With transition-state theory on r2SCAN+rVV10, we obtain for the reaction O-[C3H9Si]* + Ru(EtCp)2 → O-Ru(EtCp)* + [C3H9Si]EtCp (Ru(EtCp)2 = bis(ethylcyclopentadienyl)ruthenium) at a full inhibitor layer of (diethylamino)trimethylsilane (bound by SiMe3(NEt2) + H* → SiC3H9* + C4H11N; 0.7 per nm²) on methyl-terminated amorphous SiO2 with residual OH (2.8 Si-CH3 and 1.4 OH per nm²), a model of SiOCH (10 Pa gas pressure, 1.45 nm² cell) (remark: not checked against measurements; from a constrained structure, not a true saddle; one patch of a glass that a learned potential made; the slab may have a lower form; with estimated vibrations) a log10 of the prefactor of the reaction from the adsorbed state in s⁻¹ (250 °C) of 13.2 and a log10 of the rate constant of the reaction from the adsorbed state in s⁻¹ (250 °C) of -28.3.

With hybrid DFT (HSE06), we obtain for Na_i in zinc-blende GaP a distance from the Na atom to its nearest neighbour, Ga (charge +1) of 2.53 Å.

With transition-state theory on optB88-vdW//r2SCAN+rVV10, we obtain for the reaction C2H3O2* + H2 → AcOH + H* at a full inhibitor layer of acetic acid (bound by AcOH + OH* → C2H3O2* + H2O; 3.9 per nm²) on amorphous Ta2O5 film surface with an areal OH density of 4.7/nm² (10 Pa gas pressure, 1.27 nm² cell) (remark: r2SCAN+rVV10 missed its lab check on layers' densities and losses; one patch of a glass that a learned potential made; the reference surface relaxed to a lower form; the slab has a lower form) a Arrhenius activation energy of the reaction from the adsorbed state (250 °C) of 0.90 eV, a log10 of the rate constant of the reaction from the adsorbed state in s⁻¹ (250 °C) of 1.1, a Arrhenius activation energy of desorption of the gaseous product (250 °C) of 1.13 eV, a log10 of the rate constant of desorption of the gaseous product in s⁻¹ (250 °C) of 7.0 and a log10 of the reaction probability per collision (250 °C) of -17.8.

With DFT (LDA), we obtain for aluminum-doped HfO2 in the polar Pca2_1 phase, Al on 12.5% of cation sites with compensating V_O on 3.12% of O sites (unstressed, one Hf28Al4O62 SQS, uniform polarization inversion, SA-type oxygen displacement across the cation planes, Pbcm structure on the path) (remark: the same calculation in r2SCAN+rVV10 missed its lab check; a more distorted form of the stress-free polar phase is lower; real films switch at far lower fields) an intrinsic coercive field from the path's steepest slope (forward) of 18.7 MV/cm and an intrinsic coercive field from the path's steepest slope (backward) of 17.6 MV/cm.

With transition-state theory on HSE06-D3(BJ)//r2SCAN+rVV10, we obtain for the reaction Si2H6(g) → SiH3* + SiH3* (dissociative adsorption) at the two atoms of one dimer (bare Si and bare Si) on H-precovered Si(001)-(2×1), reaction site excepted, with one Ge atom in the subsurface directly under the site (periodic surface cell, 2.36 nm²) (remark: r2SCAN+rVV10 missed its lab check on barriers) a log10 of the rate constant of crossing the barrier in s⁻¹ (from the adsorbed state, 800 °C) of 10.4 and a log10 of the rate constant of crossing the barrier in s⁻¹ (from the adsorbed state, 1000 °C) of 10.7.

Calculations on the reaction CH* + O* → OH* + C* on Ir(211) with optB88-vdW//rev-vdW-DF2 (remark: the same calculation in rev-vdW-DF2 missed its lab check) yield an activation barrier from the separately adsorbed reactants of 1.42 eV.

Calculations on Mo(PhEt)2 adsorbed on Mo(110) precovered with 9.1 H per nm² (1.75 nm² cell, PhEt: ethylbenzene) with rev-vdW-DF2 yield a net Bader charge on the adsorbate of -0.56 e, a work function change on adsorption of -1.08 eV and a highest harmonic wavenumber of the adsorbate of 3099 cm-1.

Calculations on hexagonal ruthenium boride (Ru2B3) (P6_3/mmc, no. 194) with rev-vdW-DF2 yield a highest phonon frequency, without LO-TO splitting of 742 cm-1, a zero-point energy of 0.083 eV/atom and a vibrational entropy at 298 K per mole of formula units of 68.5 J/(mol K).